Task: estimate the r2SCAN meta-GGA result for Sr2MgIn3Ag2 in I4mm (remark: doubtful: it includes the strain energy of another functional's geometry).
Answer: mixing enthalpy with respect to P4/mmm SrMg2Ag and P4/mmm SrIn2Ag -10.67 meV atom⁻¹